formula, space group, case, functional, remark, result
Pt3 Rb2 S6 U1 (011), Fmmm, "outermost layer 2 S, subsurface RbS, from the bulk band edges", HSE06 hybrid DFT, -, ionization potential 5.8 eV
orthorhombic Bi2SiO5, Cmc2_1, "oxygen-site chlorine, 8b position, fractional coordinates 0.25, 0.49, 0.22, optimal growth conditions for forming the defect", r2SCAN with HSE06 band edges, further charges may be stable, formation energy in the +1 charge state with the Fermi level at the valence band maximum 0.27 eV; formation energy in the 0 charge state with the Fermi level at the valence band maximum 4.09 eV